Calculated properties

1. Ag2CdGaF8 (P2/m): r²SCAN formation energy -2.09 eV/atom
2. tetragonal MgIn$_5$Sn (P4/mmm, #123): r²SCAN colour CIELAB (L*) 94, colour CIELAB (a*) 0.00, colour CIELAB (b*) 1, colour CIELAB (C*) 1
3. rhombohedral Gd$_6$MoO$_{12}$ (R$\bar{3}$, #148): r²SCAN quadrupole coupling size (Mo) 3.24 MHz, highest NQR line (Mo) 0.972 MHz
4. TiVCo (Cmcm): r²SCAN nearest neighbours (V–Co) 2.51 Å, nearest neighbours (Ti–Co) 2.54 Å